formula	case	theory	remark	nuclear quadrupole coupling constant C_Q of ¹⁷O [MHz]
InGaZnO₄ in the amorphous state	O atom (bonded to 3 In and 1 Zn; 3.31 Å from the defect) at an O vacancy (charge +2; the missing O was bonded to 2 In and 1 Zn; nearest metals In at 1.9 Å, In at 2.3 Å, Zn at 2.4 Å, Ga at 3.4 Å and Ga at 3.5 Å)	LAK on r²SCAN geometries	such values missed their lab check; a learned potential made the glass; includes a lasting rearrangement of the glass	-0.74